Computed values

Q: What does r2SCAN give for the (0001) surface of BaCdGa4O8 (space group P-31m)?
A: The surface energy is 1.0 J/m².

Q: What does r2SCAN+U give for the (1 1 -2) facet of Fe2O12Se4Sr (space group P2/m, monoclinic)?
A: The surface energy is 0.5 J/m².